Computed values

r2SCAN+rVV10 run on Ru(0001) precovered with one monolayer of H in threefold fcc hollows, tricarbonyl(trimethylenemethane)ruthenium adsorbed, 1.01 nm² surface unit cell finished: shortest distance from the molecule's O to the surface's Ru = 3.56 Å, net Bader charge of the adsorbed molecule = -0.03 e